According to DD-RSH-CAM, with the vacuum from r2SCAN+rVV10, a (0001) slab of NiZnF6 (P312, trigonal) has a DD-RSH-CAM ionization potential of 14.24 eV and a depth of the DD-RSH-CAM conduction band minimum below the vacuum level of 6.33 eV.

According to DD-RSH-CAM, with the vacuum from r2SCAN+rVV10, a (110) slab of Tl3LiCl6 (Fm-3m, cubic) has a DD-RSH-CAM ionization potential of 8.92 eV and a depth of the DD-RSH-CAM conduction band minimum below the vacuum level of 4.92 eV.

According to DD-RSH-CAM, with the vacuum from r2SCAN+rVV10, a (001) slab of Th2COF2 (P2/m, monoclinic) has a DD-RSH-CAM ionization potential of 3.65 eV and a depth of the DD-RSH-CAM conduction band minimum below the vacuum level of 0.90 eV.

When BN (cubic, F-43m) is measured, the electron affinity is -0.3 eV. At the DD-RSH-CAM, with the vacuum from r2SCAN+rVV10 level, a (0001) slab of hexagonal BN shows a DD-RSH-CAM ionization potential of 7.27 eV and a depth of the DD-RSH-CAM conduction band minimum below the vacuum level of 0.48 eV.

According to DD-RSH-CAM, with the vacuum from r2SCAN+rVV10, a (010) slab of BeCuTlSe2 (Cmme, orthorhombic) has a DD-RSH-CAM ionization potential of 4.21 eV and a depth of the DD-RSH-CAM conduction band minimum below the vacuum level of 2.39 eV.

At the DD-RSH-CAM, with the vacuum from r2SCAN+rVV10 level, a (001) slab of ZrS2Cl2 (P-1, triclinic) shows a DD-RSH-CAM ionization potential of 7.16 eV and a depth of the DD-RSH-CAM conduction band minimum below the vacuum level of 4.04 eV.

According to DD-RSH-CAM, with the vacuum from r2SCAN+rVV10, a (001) slab of InOCl (Pmmn, orthorhombic) has a DD-RSH-CAM ionization potential of 9.88 eV and a depth of the DD-RSH-CAM conduction band minimum below the vacuum level of 4.20 eV.

According to DD-RSH-CAM, with the vacuum from r2SCAN+rVV10, a (0001) slab of ilmenite KSbO3 (atoms: as cut) has a DD-RSH-CAM ionization potential of 5.83 eV and a depth of the DD-RSH-CAM conduction band minimum below the vacuum level of -0.67 eV.